Simulation summary

When an O vacancy (charge +1; the missing O was bonded to 1 In, 1 Ga and 1 Zn; nearest metals In at 1.8 Å, Zn at 2.0 Å, Ga at 2.8 Å, In at 3.6 Å and Zn at 4.0 Å) in reduced-density amorphous InGaZnO₄ (ρ = 4.75 g cm⁻³) is calculated with LAK on r2SCAN geometries (remark: not checked against measurements; a learned potential made the glass; this form is never the stable one in HSE06), the standard deviation of the whole ESR pattern from In, Ga and H hyperfine splittings is 422.9 mT, the standard deviation of the whole ESR pattern from In, Ga and H hyperfine splittings (without the nucleus that adds most) is 2.2 mT and the participation ratio of the spin (as a share of a cell of about 170 atoms) is 0.033.